1. wurtzite aluminum nitride, Ca<sub>Al</sub>–Sc<sub>Al</sub> center, charge +1, spin 1, about Cs symmetry, nucleus: N with 4 Al at 1.85 to 1.90 Å, 2.8 Å from the atom with the most spin, mean of 2 alike: PBEsol on HSE06 geometries isotropic ¹⁴N hfcc 0.82 MHz, ¹⁴N anisotropic hyperfine constant b (A∥ = a + 2b) 1.68 MHz, e²Qq/h (¹⁴N) 0.09 MHz, Voronoi atomic spin population ρ 0.065 electrons
2. wurtzite gallium(III) nitride, Hg<sub>Ga</sub> center, charge 0, spin 1/2, about Cs symmetry, nucleus: N with 3 Ga at 1.94 to 1.95 Å and 1 Hg at 2.32 Å, with the most spin: r2SCAN on HSE06 geometries (remark: in a test radical the isotropic part was over 25% off the all-electron value) isotropic ¹⁴N hfcc 34.9 MHz, ¹⁴N anisotropic hyperfine constant b (A∥ = a + 2b) 23.5 MHz
3. h-BN [P63/mmc], Si on B's site next to a vacancy of B, at the measured lattice, charge -1, spin 1/2, about C1 symmetry, nucleus: N with 2 B at 1.42 to 1.58 Å and 1 Si at 1.64 Å, part of the defect, 2.81 Å from the atom with the most spin: PBEsol on HSE06 geometries isotropic ¹⁴N hfcc -0.47 MHz, ¹⁴N anisotropic hyperfine constant b (A∥ = a + 2b) 0.43 MHz, e²Qq/h (¹⁴N) -2.31 MHz, Voronoi atomic spin population ρ 0.006 electrons
4. β-silicon nitride, C<sub>N</sub>–Si<sub>N</sub> center, charge +1, spin 1/2, on the N site with 3 Si at a mean 1.73 Å and the N site with 3 Si at a mean 1.73 Å, about C1 symmetry, nucleus: N with 3 Si at 1.70 to 1.76 Å, 2.81 Å from the atom with the most spin: DD-PBE0 on HSE06 geometries (remark: this charge is never the stable one) isotropic ¹⁴N hfcc 13.2 MHz, ¹⁴N anisotropic hyperfine constant b (A∥ = a + 2b) 5.76 MHz, e²Qq/h (¹⁴N) -1.72 MHz, Voronoi atomic spin population ρ 0.102 electrons
5. Si2N2O [Cmc21], N on O's site next to N on O's site, charge -1, spin 1/2, about Cs symmetry, nucleus: N with 3 Si at 1.72 to 1.73 Å, 2.65 Å from the atom with the most spin, mean of 2 alike: PBEsol on HSE06 geometries (remark: this charge is never the stable one) isotropic ¹⁴N hfcc 6.99 MHz, ¹⁴N anisotropic hyperfine constant b (A∥ = a + 2b) 3.31 MHz, e²Qq/h (¹⁴N) -1.67 MHz, Voronoi atomic spin population ρ 0.063 electrons